Simulation summary

1. iridium (space group Fm-3m), freestanding 1.09-nm-thick (110)-oriented thin film, 8 atomic planes, ordered array of 9.5 Cl adatoms per nm² on the upper surface: r2SCAN (remark: magnetic here, unlike the bulk, perhaps spuriously; functionals differ widely on its moments) density of states at the Fermi level (per atom of the conductor) 1.02 states/(eV atom)
2. ruthenium monosilicide (space group Pm-3m), free-standing [110] NW (diameter 0.48 nm), 6-atom Ru3Si3 repeat unit: PBEsol + non-self-consistent spin-orbit coupling on rescaled r2SCAN geometries density of states at the Fermi level (broadened, with the Fermi level inside its gap) 0.298 states/(eV atom)
3. aluminum (space group Fm-3m), freestanding 0.92-nm-thick (111)-oriented thin film, 4-layer slab: r2SCAN density of states at the Fermi level 0.426 states/(eV atom)
4. cobalt disilicide (space group Fm-3m), freestanding 3.07-nm-thick (111)-oriented thin film, 30 atomic layers thick, terminated on each side by Si 0.77 Å above the next Co plane before relaxation, ordered top-side H adsorption at 8.2×10¹⁴ atoms/cm²: RPBE on rescaled r2SCAN geometries density of states at the Fermi level (per atom of the conductor) 0.387 states/(eV atom)